First-principles data

GGA-PBE run on monoclinic FeTeS in P21/c, (010) slab, 11.8 Å slab (remark: doubtful) finished: mean distance to the closest neighbouring atom = 2.287 Å, extent of the slab's atomic coordinates along the surface normal = 11.10 Å, shortest interatomic contact = 2.134 Å
GGA-PBEsol run on orthorhombic ZrPtGe2 in Pmn21 (remark: doubtful: it includes the strain energy of another functional's geometry) finished: ΔEf = -0.62 eV/atom
rVV10 run on Cu2Sb-type manganese aluminum germanide, (100) slab, 5.8 Å slab finished: magnetic moment per atom = 0.71 μB per atom
GGA-PBE run on M'-type yttrium orthotantalate, neutral V(Ta), 24-atom host supercell finished: average displacement of first-nearest-neighbor atoms away from the defect site = 0.195 Å, maximum host-atom displacement = 0.342 Å
GGA-PBE run on trigonal Ba2SrZr3O9 in P-3m1 (remark: doubtful) finished: harmonic average of the effective mass of holes over crystal directions = 1.248 m₀
GGA-PBE run on monoclinic InGa3O6 in Cm, neutral V(O) (site 2 of 6), 30-atom supercell, referenced to the pure elements finished: E_f = 3.90 eV
PET-OMAD-S+D3(BJ) (machine-learned potential) run on monoclinic HfZrSe4 in P21/m finished: volume = 22.6 Å^3/atom
SevenNet-l3i5 (machine-learned potential) run on rhombohedral MgZnScAl3O8 in R3m finished: transverse acoustic velocity vT in polycrystalline form = 4.666 km/s, elastic Debye temperature θD = 710.5 K
GGA-PBE run on tetragonal HfZrTi2O8 in I-4m2, neutral V(Ti) (site 2 of 2), 36-atom host supercell finished: total spin magnetic moment of the cell = 4 μ_B, maximum site-projected spin moment = 0.444 μ_B
GGA-PBEsol run on monoclinic Ga3Al2NP4 in Cm, neutral Ga(i), 30-atom supercell, referenced to the pure elements finished: E_f = 0.51 eV
revPBE run on Fe4Co in C2/c (remark: doubtful: it includes the strain energy of another functional's geometry) finished: ΔEf = 0.26 eV/atom
PBE+U run on trigonal MgZn2O3 in P3m1, Fe(Zn) (site 4 of 4), 25% Fe doping (remark: doubtful: the moment doesn't fit the electron count, so bands are partly filled on this k-mesh) finished: total spin magnetic moment of the cell = 4.185 μ_B, maximum site-projected spin moment = 3.520 μ_B